Computed values

compound & symmetry & case & functional & result \\
\hline
titanium vanadium sulfide TiVS4 & P-3m1 & - & LDA & magnetic moment 0.00 Bohr magnetons per atom \\
Sc3In2AlN6 & P3m1 & +1.5% biaxial strain in the (0001) plane & HSEsol & calculated direct gap Eg,dir 2.425 eV \\